Computed values

Crystal  Space group  Method  Result
barium zinc tin germanide (BaZn₂SnGe)  No. 107  r²SCAN  optical reflectivity R at 450 nm 59 %; optical reflectivity R at 550 nm 52 %; optical reflectivity R at 633 nm 54 %; optical reflectivity R at 650 nm 54 %
ScCoAl4  Pmma  r²SCAN  EFG tensor eigenvalue Vzz for Sc 2.71 ×10²¹ V/m²; Sc-site field-gradient asymmetry parameter 0.84; magnitude of CQ(Sc) 14.4 MHz; highest-frequency Sc NQR line 2.85 MHz; EFG tensor eigenvalue Vzz for Co -2.54 ×10²¹ V/m²; Co-site field-gradient asymmetry parameter 0.14